First-principles data

* CH4* → CH3* + H* on Ru(0001): harmonic transition-state theory on rev-vdW-DF2 (remark: this method missed its lab check on barriers) log10 kf(200 °C) in s⁻¹ 5.7, log10 kf(300 °C) in s⁻¹ 6.7, log10 kf(400 °C) in s⁻¹ 7.3, log10 of the reverse rate constant in s⁻¹ at 300 °C, per site at unit coverages 4.1, log10 of the reaction probability per incident gas molecule at 300 °C -4.7